Computed values

[PBEsol on r²SCAN geometries] initially clean Al(111) with 29.0 F atoms added per nm², recoil ejection of Al from the surface, kick along the outward normal to the Al atom, which has 6 Al-F and 3 Al-Al bonds to the surface and lies 0.98 Å below the highest atom, 0.83 nm² cell at 0 K (remark: the same calculation in r2SCAN missed its lab check on differences between elements' cohesive energies): frozen-atom removal energy (to take neutral Al far away with every atom frozen) = 16.88 eV
[r²SCAN+rVV10 on r²SCAN geometries] bare bixbyite Y2O3(111), recoil ejection of O from the surface, kick 25° from the outward normal at a random open azimuth to the O atom, which has 3 O-Y bonds to the surface and is outermost, 1.94 nm² cell at 0 K (remark: not checked against measurements): frozen-atom removal energy (to take neutral O far away with every atom frozen) = 9.62 eV
[PBEsol on r²SCAN geometries] initially bare Si(100), with buckled dimers (p(2×2)), then modified (added H: 1.7 per nm²), recoil ejection of SiH from the surface, kick along the outward normal to the group SiH as a whole, which has 3 Si-Si bonds to the surface and whose Si lies 1.38 Å below the highest atom, 1.18 nm² cell at 0 K (remark: the same calculation in r2SCAN missed its lab check on differences between elements' cohesive energies): frozen-atom removal energy (to take neutral SiH far away with every atom frozen) = 6.86 eV
[r2SCAN] (-111) facet of monoclinic ZrO₂, bare before replacement of O by 2 F at 6.8 nm⁻², recoil ejection of ZrF from the surface, kick along the outward normal to the group ZrF as a whole with ligands that it shared with its neighbours, which has 4 Zr-O, 3 Zr-F and 1 F-Zr bonds to the surface and whose Zr lies 2.95 Å below the highest atom, 1.33 nm² cell at 0 K (remark: not checked against measurements): frozen-atom removal energy (to take neutral ZrF far away with every atom frozen) = 19.90 eV
[r2SCAN] reconstructed clean m-HfO₂(001) surface, subsequently with S substituted for O at 0.9 nm⁻², recoil ejection of S from the surface, kick along the outward normal to the S atom, which has 3 S-Hf bonds to the surface and is outermost, 1.06 nm² cell at 0 K (remark: not checked against measurements): frozen-atom removal energy (to take neutral S far away with every atom frozen) = 7.78 eV
[HSE06 on r²SCAN geometries] OH-terminated a-InGaZnO₄, reconstructed, then dosed with HF at 6.9 nm⁻², recoil ejection of GaF2 from the surface, kick along the outward normal to the group GaF2 as a whole, which has 2 Ga-O bonds to the surface and whose Ga lies 1.08 Å below the highest atom, 1.16 nm² cell at 0 K (remark: not checked against measurements; a learned potential made the glass): frozen-atom removal energy (to take neutral GaF2 far away with every atom frozen) = 7.03 eV
[RPBE on r²SCAN geometries] p(2×2) buckled-dimer model of the bare Si₀.₅Ge₀.₅(100) surface, recoil ejection of Si from the surface, kick along the outward normal to the Si atom, which has 3 Si-Ge and 1 Si-Si bonds to the surface and lies 1.55 Å below the highest atom, 1.22 nm² cell at 0 K (remark: not checked against measurements): frozen-atom removal energy (to take neutral Si far away with every atom frozen) = 6.53 eV
[r2SCAN] (10-10) surface of β-phase Si₃N₄, originally clean, then O-substituted (2 N replaced by 3 O, 3.0 per nm²), recoil ejection of SiO3 from the surface, kick along the outward normal to the group SiO3 as a whole with ligands that it shared with its neighbours, which has 1 Si-N and 3 O-Si bonds to the surface and whose Si lies 1.04 Å below the highest atom, 1.32 nm² cell at 0 K (remark: not checked against measurements): frozen-atom removal energy (to take neutral SiO3 far away with every atom frozen) = 18.16 eV
[HSE06 on r²SCAN geometries] 4H-SiC(0001):H, one H per outermost Si atom, recoil ejection of C from the surface, kick 25° from the outward normal at a random open azimuth to the C atom, which has 4 C-Si bonds to the surface and lies 2.10 Å below the highest atom, 0.98 nm² cell at 0 K (remark: not checked against measurements): frozen-atom removal energy (to take neutral C far away with every atom frozen) = 13.40 eV
[PBEsol on r²SCAN geometries] clean (100) surface of iridium, recoil ejection of Ir from the surface, kick along the outward normal to the Ir atom, which has 8 Ir-Ir bonds to the surface and is outermost, 1.18 nm² cell at 0 K (remark: the same calculation in r2SCAN missed its lab check on differences between elements' cohesive energies): frozen-atom removal energy (to take neutral Ir far away with every atom frozen) = 9.45 eV
[PBEsol on r²SCAN geometries] initially bare TiN(100), with N replaced by O at 11.2 per nm², recoil ejection of O from the surface, kick along the outward normal to the O atom, which has 4 O-Ti bonds to the surface and is outermost, 0.71 nm² cell at 0 K (remark: not checked against measurements): frozen-atom removal energy (to take neutral O far away with every atom frozen) = 9.35 eV
[r²SCAN+rVV10 on r²SCAN geometries] initially clean Mo(110) with 7.2 Br atoms added per nm², recoil ejection of Br from the surface, kick along the outward normal to the Br atom, which has 3 Br-Mo bonds to the surface and is outermost, 0.84 nm² cell at 0 K (remark: the same calculation in r2SCAN missed its lab check on differences between elements' cohesive energies): frozen-atom removal energy (to take neutral Br far away with every atom frozen) = 4.00 eV
[PBEsol on r²SCAN geometries] initially clean Cu(110) with 5.6 Br atoms added per nm², recoil ejection of Br from the surface, kick along the outward normal to the Br atom, which has 2 Br-Cu bonds to the surface and is outermost, 0.72 nm² cell at 0 K (remark: the same calculation in r2SCAN missed its lab check on differences between elements' cohesive energies): frozen-atom removal energy (to take neutral Br far away with every atom frozen) = 3.48 eV
[r²SCAN+rVV10 on r²SCAN geometries] initially bare Ge(100), with buckled dimers (p(2×2)), then modified (added Cl: 12.5 per nm²), recoil ejection of GeCl2 from the surface, kick along the outward normal to the group GeCl2 as a whole, which has 2 Ge-Ge bonds to the surface and whose Ge lies 1.46 Å below the highest atom, 1.28 nm² cell at 0 K (remark: the same calculation in r2SCAN missed its lab check on differences between elements' cohesive energies): frozen-atom removal energy (to take neutral GeCl2 far away with every atom frozen) = 2.62 eV
[PBEsol on r²SCAN geometries] fluorinated bixbyite-type In₂O₃(111) with a bridging F density of 3.4 nm⁻², recoil ejection of O from the surface, kick along the outward normal to the O atom, which has 4 O-In bonds to the surface and lies 1.83 Å below the highest atom, 1.78 nm² cell at 0 K (remark: not checked against measurements): frozen-atom removal energy (to take neutral O far away with every atom frozen) = 6.58 eV